Compound, Space group, System, Functional, Magnetic moment [μB/atom]
trigonal WV3S4Se2Te2, #156, in the WMo3S4Se2Te2 lattice, r2SCAN+D3(BJ), 0.26
tetragonal Mn2CuAl2Ga, #139, -, PBEsol, 0.76
tetragonal YbFe2Ge2, #139, FM state, r2SCAN+rVV10, 0.99
Cs2MnF2I4, I4/mmm, -, PBEsol, 0.35
Ta2VSnSe8, P3m1, -3% uniaxial strain along [11-20], LDA, 0.08
tetragonal Zr2MnPt9, #123, -, HSE06, 0.48
cubic MnIr3, #221, -, r2SCAN, 0.58
MnGa2SbO8, Cmmm, -, HSEsol, 0.17
tetragonal CrAu4, #87, parallel spins, LDA (VWN), 0.71
monoclinic MnIrO4, #10, "+2% (100) biaxial strain, out-of-plane dimension fixed", rVV10, 0.36
trigonal PdRu7Ge4, #164, -, PBEsol, 0.10
Fe2Ni12AlGa, I4/mmm, -, r2SCAN, 0.77